Calculated properties

With HSE, we obtain for Rb3Bi3Te2SSe3 (Cm) a volume of 34.0 Å³/atom.
Calculations on CsTlTeSe₄ (No. 8) with MACE-MPA-0 (machine-learned potential) yield a shear modulus (Hill average) of 4.09 GPa, a Young's modulus (Hill average) of 10.92 GPa, a Poisson's ratio (Hill average) of 0.334, a longitudinal speed of sound in a polycrystal of 1.772 km/s, a transverse speed of sound in a polycrystal of 0.885 km/s and an elastic Debye temperature of 89.99 K.